Simulation summary

r²SCAN predicts that the (010) Ag2PdS surface (space group Cmcm, #63) has a specific surface energy of 0.72 J m-2.

r²SCAN gives the (01-12) Hf2NZr6 surface (space group P-3m1, #164) a specific surface energy of 1.80 J m-2.

r²SCAN predicts that the (10-10) surface of TaNbN2 (space group P-6m2) has a specific surface energy of 2.49 J m-2.

r²SCAN predicts that the (131) As2BaPt surface (space group Cmcm, #63) has a specific surface energy of 0.60 J m-2.

r2SCAN+rVV10 gives the (110) FInRa2Sb2 surface (space group P4_2/mcm, #132) a specific surface energy of 0.58 J m-2.

r²SCAN predicts that the (100) surface of ScTi5N3 (space group C2/m) has a specific surface energy of 2.42 J m-2.

r2SCAN+rVV10 gives the (001) PtTe4 surface (space group C2/m, #12) a specific surface energy of 0.33 J m-2.

r2SCAN+rVV10 predicts that the (112) CsCuS4Sc2 surface (space group P2/m, #10) has a specific surface energy of 0.48 J m-2.

r²SCAN predicts that the (11-26) Nb3OsW surface (space group R-3m, #166) has a specific surface energy of 3.23 J m-2.

r²SCAN predicts that the (30-2) Ca3Lu8O16Sr surface (space group Pm, #6) has a specific surface energy of 1.28 J m-2.

r²SCAN predicts that the (10-14) surface of Zn3Ge5Re4O6N10 (space group R3m) (remark: may be polar) has a specific surface energy of 1.79 J m-2.

r²SCAN predicts that the (001) BeN2Ti surface (space group Pna2_1, #33) has a specific surface energy of 1.71 J m-2.